Simulation summary

clean Mo(110) vs. amorphous SiO₂ with 4.1 OH/nm², initial uptake of MoOCl4 after the inhibitor pyridine (100 Pa; a full layer wherever it stays), precursor pressure of 10 Pa by transition-state theory on rev-vdW-DF2//r²SCAN+rVV10 (no better than guessing on published processes) (remark: this method missed its lab check on sticking probabilities; first steps on ideal surfaces, not a film's selectivity; one patch of a glass that a learned potential made; the slab has a lower form; this approach missed its lab check on selectivity; uptake on Mo(110) may be too high) -> log10(R_Mo(110)/R_SiO₂) for uptake at 250 °C 2.3, log10(R_Mo(110)/R_SiO₂) for uptake at 400 °C 2.9